Computed values

We ran rev-vdW-DF2 on SiC [Imm2] (on the lattice of GeC) and found that its average nearest-neighbor distance is 1.790 Å and its average distance from the Si site to the atoms in its nearest-neighbour shell is 1.911 Å.
We ran DFT (PBE) on a 2D sheet of HfMoS4 (at the lattice parameters of WMoS4) and found that its average nearest-neighbor distance is 2.427 Å, its vertical distance between the top and bottom atoms is 3.336 Å and its average of the 6 shortest interatomic distances from the Hf site is 2.495 Å.
When TiSiO4 [I-4, #82] (at the lattice parameters of GeSiO4) is calculated with DFT (PBE), the average nearest-neighbor distance is 1.661 Å and the average of the 4 shortest interatomic distances from the Ti site is 1.809 Å.
When YGa4N5 [R-3m, #166] (at the lattice parameters of YSc4N5) is calculated with DFT (PBE), the average nearest-neighbor distance is 2.284 Å and the average of the 6 shortest interatomic distances from the Ga site is 2.276 Å.